{"compound": "NH3* → NH2* + H* on Mo(110) precovered with 10.7 O/nm²", "system": "simulation cell of 1.12 nm² in the surface plane", "method": "optB88-vdW//rev-vdW-DF2", "remark": "not checked against measurements; the layer rearranges into a lower form than its reference; the layer has a lower arrangement that the search missed", "reaction energy relative to isolated adsorbed species, without coadsorbate interactions [eV]": -0.22}
{"compound": "bare Ru(0001) surface", "system": "reaction Ru(tmm)(CO)3 → C7H5O3Ru* + H* (by C-H scission; Ru(tmm)(CO)3 = tricarbonyl(trimethylenemethane)ruthenium) at a full inhibitor layer of HCOOH (bound by HCOOH → CHO2* + ½ H2; 7.6 per nm²), lateral cell area: 1.57 nm²", "method": "rev-vdW-DF2//r2SCAN+rVV10", "remark": "not checked against measurements; the inhibitors move aside, over an unknown barrier", "ΔE_rxn (separated reactants → adsorbed products) [eV]": 2.48}